Computed values

1. (110)-oriented La₃Li surface (space group Pm3̄m): DFT-PBE surface formation energy 0.7 J/m^2
2. (110)-oriented IrY surface (space group Cmcm): r2SCAN+rVV10 surface formation energy 1.7 J/m^2
3. (110)-oriented NaCl-type VH surface: DFT-r2SCAN surface formation energy 2.2 J/m^2
4. Sr3Cu2Au2 (space group Immm), (010) surface: DFT-PBE surface formation energy 0.4 J/m^2